DFT results

crystal & space group & system & method & remark & result \\
\hline
NiAs-type IrSn & P63/mmc & (11-20) in-plane biaxial strain of +1.5% & PET-OMAD-S (machine-learned potential) & - & strain energy 4.576 meV/atom; mean in-plane stress σ_∥ (positive = tensile) 2.452 GPa \\
BaIrIn2 & Cmcm & (001) in-plane biaxial strain of +0.5% & DFT (r2SCAN) & - & largest In–ligand distance in the first coordination shell 3.112 Å \\
GaAl2N3 & Amm2 & in the unit cell of InAl2N3 & DFT-PBEsol & - & reciprocal of the direction-averaged inverse hole effective mass 0.357 mₑ \\
NaLaCu2I6 & R-3 & - & hybrid DFT (HSE06) & - & calculated bandgap 3.45 eV \\
ZrPo & P63/mmc & uniaxial strain ∥ [1-100]: +0.5% & hybrid DFT (HSE06) & - & frequency of the lowest Γ-point optical mode (negative values denote imaginary frequencies) 95.28 1/cm \\
TiIrO3 & R3c & - & PET-OMat-S (machine-learned potential) & - & second-order elastic constant C11 214.8 GPa; second-order elastic constant C12 195.2 GPa; second-order elastic constant C13 214.2 GPa; second-order elastic constant C33 284.2 GPa; second-order elastic constant C44 4.14 GPa \\
Y3Cu2Au & P4/mmm & - & DFT (r2SCAN) & - & calculated bandgap 0.00 eV \\
HfZr2PdNi3P4 & Pm & - & SevenNet-l3i5 (machine-learned potential) & without LO-TO splitting & highest Γ-point phonon frequency 382 1/cm \\
HfTiP & P-62m & uniaxial strain ∥ [11-20]: -1% & DFT-PBEsol & - & calculated bandgap 0.00 eV \\
Mg2Au2Ga & Immm & (010) in-plane biaxial strain of +3% & DFT-PBEsol & - & density of states within about 0.2 eV of the Fermi energy 0.318 states/eV per atom; strain energy 11.81 meV/atom; mean in-plane stress σ_∥ (positive = tensile) 3.545 GPa \\
Ti6CrNi5 & Cmmm & - & MACE-MPA-0 (machine-learned potential) & - & frequency of the lowest Γ-point optical mode (negative values denote imaginary frequencies) 35.21 1/cm \\
ZrSeTe & P21/m & under an applied pressure of 8 GPa & r²SCAN+D3(BJ) & - & largest Te–ligand distance in the first coordination shell 2.836 Å; volume change -16.35 % \\